First-principles data

Task: estimate the ωB97M-V//ωB97X-D3(BJ) result for gaseous MoClF3.
Answer: ground-state spin multiplicity 3

Q: What does ωB97M-V//ωB97X-D3(BJ) give for gaseous MoH2(cyclo[C(CH2CH2)CHCHCHCH])(EtCp)?
A: The ground-state spin multiplicity is 2.